First-principles data

K2Ag2SeTe in P4mm by DFT (LDA) → m_e* 0.10 m_e
orthorhombic Sr3Sb4 in Fdd2 by WC (remark: doubtful: the gap is so narrow that the bands may be inverted) → m_e* 0.20 m_e
cubic PbHfO3 in Pm-3m by DFT-PBEsol → m_e* 0.26 m_e
monoclinic Pb2ZrGeN4 in Cm, (100)-plane biaxial strain: -1% by DFT-PBEsol → m_e* 0.47 m_e
trigonal ordered WS0.75Se1.25 in P3m1 by DFT (LDA) → m_e* 0.40 m_e
rhombohedral Ba2Zr7O16 in R-3 by DFT-PBE (remark: doubtful) → m_e* 1.82 m_e
monoclinic InGaAlP3 in Cc by DFT (LDA) → m_e* 0.11 m_e
orthorhombic Sr2ZrHfO6 in Amm2 by DFT-PBEsol → m_e* 0.66 m_e
Sc2InGaO6 in R3, -3% uniaxial strain along [0001] by DFT-PBEsol → m_e* 0.39 m_e
orthorhombic PbAl2TiO6 in Imm2 by DFT-PBE (remark: doubtful) → m_e* 2.57 m_e
tetragonal Ga4P2AsSb in P-42m by DFT (LDA) (remark: doubtful: the gap is so narrow that the bands may be inverted) → m_e* 0.04 m_e
orthorhombic KAuO5 in Ibam by DFT-PBE → m_e* 1.38 m_e
monoclinic LaPb2TaO6 in C2/m, (001)-plane biaxial strain: -1.5% by DFT-PBE → m_e* 0.36 m_e
tetragonal Sr2ZrTiO6 in P4/mmm, under an applied pressure of 10 GPa by DFT-PBE → m_e* 0.59 m_e
rhombohedral ordered InSe0.5S0.5 in R3m by PBEsol+D3(BJ) → m_e* 0.08 m_e
monoclinic ordered Hg0.5Cd0.5S in Cm, same cell size and shape as HgZnS2 by DFT-PBE → m_e* 0.07 m_e
monoclinic GeSi2 in C2/c by DFT (LDA) (remark: doubtful) → m_e* 0.27 m_e
rhombohedral MgAl2SnO6 in R32, under an applied pressure of 4 GPa by DFT-r2SCAN → m_e* 0.37 m_e
monoclinic ordered Hf0.5Ti0.5O2 in Cm, (010)-plane biaxial strain: +1% by DFT-r2SCAN (remark: doubtful) → m_e* 5.97 m_e
CuAu-ordered Ga0.5Al0.5As in P-4m2 by DFT (LDA) (remark: doubtful) → m_e* 0.14 m_e
AgTe in Pnma, -3.6% biaxial strain in the (001) plane, other dimensions held by DFT-PBE → m_e* 0.14 m_e
Mg2CdO3 in C2/m, -0.75% biaxial strain in the (100) plane by DFT (LDA) → m_e* 0.27 m_e
orthorhombic ordered W0.25Mo0.75Te2 in Imm2, uniaxial [010] strain of +2.4% by DFT (LDA) (remark: doubtful) → m_e* 0.50 m_e
VF2 in P42/mnm, -0.5% biaxial strain in the (001) plane by mBJ → m_e* 1.77 m_e
trigonal Mg2Cd3Zn3O8 in P3m1, uniaxial [0001] strain of -1.2% by DFT (LDA) → m_e* 0.14 m_e
SrAl2TiO6 in P4/mmm, on the lattice of SrAl2HfO6 by DFT (LDA) → m_e* 0.84 m_e
Mo2SSe3 in P-6m2 by GFN1-xTB (tight binding) (remark: doubtful: it relaxed to a cell whose proportions differ from the given one's by over 8%) → m_e* 1.36 m_e
monoclinic Li5TaO5 in C2/m by DFT-PBE (remark: doubtful) → m_e* 0.97 m_e
Sc2Pb2S5, 2D slab by DFT-PBEsol → m_e* 0.78 m_e
Ba2PbWO6 in I4/m by DFT-r2SCAN → m_e* 0.73 m_e
monoclinic YGa2N3 in C2/c, same cell size and shape as YSc2N3 by mBJ → m_e* 0.18 m_e
CrNbO4 in Cmcm, on the lattice of CrVO4 by DFT-PBEsol → m_e* 0.78 m_e